Simulation summary

Crystal	Symmetry	Theory	Shear modulus μ [GPa]	Modulus of elasticity [GPa]
Al₃₂O₄₇	P2	r2SCAN	160	396